First-principles data

S1 Se1 Sn1 Zn1 (P3m1, trigonal) by GGA-PBEsol -> formation energy -0.46 eV per atom
Co1 Ge1 Sc3 Si1 (Pnma, orthorhombic) by GGA-PBE -> formation energy -0.71 eV per atom